Within MACE-MPA-0 (machine-learned potential), ScRu2BP (Cmcm) is found to have a softest optical mode frequency at q = 0 (negative if unstable) of 84.16 cm-1.
Within MACE-MPA-0 (machine-learned potential), CrPt$_{5}$P (P4/mmm) is found to have a softest optical mode frequency at q = 0 (negative if unstable) of 60.36 cm-1.
ScZrNO$_{2}$ (Imma) was studied in MACE-MPA-0 (machine-learned potential), where its softest optical mode frequency at q = 0 (negative if unstable) equals -163.6 cm-1.
Within EAM (force field), Pd$_{2}$Pt$_{2}$Cu (Cmcm) is found to have a softest optical mode frequency at q = 0 (negative if unstable) of 73.84 cm-1.
Within PET-OMat-S (machine-learned potential), Mg$_{3}$InN$_{3}$ (P6$_{3}$/mmc) is found to have a softest optical mode frequency at q = 0 (negative if unstable) of 40.05 cm-1.
Within GFN1-xTB (tight binding), NbPt8 (I4/mmm) is found to have a softest optical mode frequency at q = 0 (negative if unstable) of 42.01 cm-1.
MgZnS$_{2}$ (R3m) was studied in DFT (r2SCAN), where its softest optical mode frequency at q = 0 (negative if unstable) equals 58.71 cm-1, its average electronic part of the relative permittivity equals 4.542, its mean long-wavelength refractive index equals 2.131 and its birefringence (n$_{e}$ − n$_{o}$) equals -0.038.
InAsO4 (P21/c) was studied in DFT (PBEsol), where its softest optical mode frequency at q = 0 (negative if unstable) equals 95.69 cm-1.
Within DFT (LDA), ZrPo (P6$_{3}$/mmc) (+0.5% axial strain in the [1$\bar{1}$00] direction) is found to have a softest optical mode frequency at q = 0 (negative if unstable) of 96.22 cm-1.
NbHf$_{2}$TaSi$_{4}$ (Pmmm) was studied in PET-OMAD-S (machine-learned potential), where its softest optical mode frequency at q = 0 (negative if unstable) equals -36.58 cm-1.
RbCuGeF$_{6}$ (P312) was studied in DFT (PBEsol), where its softest optical mode frequency at q = 0 (negative if unstable) equals -47.09 cm-1.
Hg5SSeTe3 (R3m) was studied in Stillinger-Weber (force field), where its softest optical mode frequency at q = 0 (negative if unstable) equals 22.75 cm-1.
UH2O4 (Cmce) was studied in r2SCAN+D3(BJ), where its softest optical mode frequency at q = 0 (negative if unstable) equals 54.66 cm-1, its average electronic part of the relative permittivity equals 3.887 and its mean long-wavelength refractive index equals 1.972. In the lab, UH2O4 (β, Pbca) shows a refractive index of 1.745 (at 589 nm, middle principal value).
Pd$_{2}$CuSn (Fm$\bar{3}$m) (lattice fixed to that of Ni$_{2}$CuSn) was studied in DFT (r2SCAN), where its softest optical mode frequency at q = 0 (negative if unstable) equals 198.6 cm-1.
Within r2SCAN+D3(BJ), C6F8O4 (P-1) (at 6 GPa) is found to have a softest optical mode frequency at q = 0 (negative if unstable) of 83.59 cm-1.
Ti$_{3}$Ag (Pm$\bar{3}$m) was studied in DFT (r2SCAN), where its softest optical mode frequency at q = 0 (negative if unstable) equals 157.7 cm-1.
Within DFT (PBEsol), USn (R$\bar{3}$m) (ε = +2.4% along [0001], all other strain components zero) is found to have a softest optical mode frequency at q = 0 (negative if unstable) of 54.81 cm-1.
Mg$_{2}$Ru$_{3}$O$_{8}$ (C2/m) was studied in DFT (PBEsol), where its softest optical mode frequency at q = 0 (negative if unstable) equals -229.5 cm-1.
Within DFT (r2SCAN), TaRu$_{4}$Au (F$\bar{4}$3m) is found to have a softest optical mode frequency at q = 0 (negative if unstable) of -52.64 cm-1.
Mg$_{4}$CoPd$_{2}$Ag (R$\bar{3}$m) was studied in PET-OMat-S (machine-learned potential) (remark: not the ground state), where its softest optical mode frequency at q = 0 (negative if unstable) equals 80.70 cm-1.
Pb$_{3}$Nb$_{2}$O$_{8}$ (R$\bar{3}$m) was studied in SevenNet-0 (machine-learned potential), where its softest optical mode frequency at q = 0 (negative if unstable) equals -68.27 cm-1.
Within DFT (LDA), Ge (C2/m) is found to have a softest optical mode frequency at q = 0 (negative if unstable) of 51.65 cm-1.
Ir$_{3}$Ge (Pm$\bar{3}$m) was studied in HISS, where its softest optical mode frequency at q = 0 (negative if unstable) equals 45.18 cm-1.
Within DFT (PBEsol), NaMoGa$_{2}$F$_{6}$ (Fm$\bar{3}$m) is found to have a softest optical mode frequency at q = 0 (negative if unstable) of -113.9 cm-1.
PtNi$_{7}$Ge$_{4}$ (P$\bar{3}$m1) was studied in SevenNet-0 (machine-learned potential), where its softest optical mode frequency at q = 0 (negative if unstable) equals 32.10 cm-1.
MgScIn6 (P4/mmm) was studied in PET-OMat-S (machine-learned potential), where its softest optical mode frequency at q = 0 (negative if unstable) equals 50.68 cm-1.
Within DFT (PBEsol), BaCuZnGe$_{2}$ (I$\bar{4}$m2) is found to have a softest optical mode frequency at q = 0 (negative if unstable) of 43.80 cm-1.
Within PET-OMat-S (machine-learned potential), FeCoZn (P6$_{3}$/mmc) is found to have a softest optical mode frequency at q = 0 (negative if unstable) of -110.7 cm-1.
Within PET-OMat-S (machine-learned potential), SrMgLiSi2 (P42/mmc) is found to have a softest optical mode frequency at q = 0 (negative if unstable) of 84.31 cm-1.
Fe$_{2}$RhMn$_{3}$Ni$_{2}$ (R3m) was studied in PET-OMat-S (machine-learned potential), where its softest optical mode frequency at q = 0 (negative if unstable) equals 51.87 cm-1.
Within PET-OMAD-S (machine-learned potential), Al3B3N4As2 (P3m1) is found to have a softest optical mode frequency at q = 0 (negative if unstable) of -57.14 cm-1.
Sn5Cd2Se3Te4 (Imm2) was studied in PET-OMAD-S (machine-learned potential), where its softest optical mode frequency at q = 0 (negative if unstable) equals -49.59 cm-1.